Simulation summary

1. Heusler YAg2In: r²SCAN D_calc 8.29 g/cm3, energy relative to competing phases -25 meV per atom, cohesive energy per atom 3.47 eV/atom, DOS(E_F) 0.34 per eV per atom
2. Hf2 N3 Y2 (C2/m): r²SCAN D_calc 9.04 g/cm3, energy relative to competing phases 43 meV per atom, cohesive energy per atom 6.75 eV/atom, DOS(E_F) 0.29 per eV per atom